Computed values

## Si (space group Fd-3m), ordered alloy with Be substituting for 1 of 16 Si atoms, cell formula Si₁₅Be, SG F-43m, charge 0
r2SCAN results
remark: good to about 1 Å³
volume difference from the pure host crystal per beryllium atom: -6.4 Å³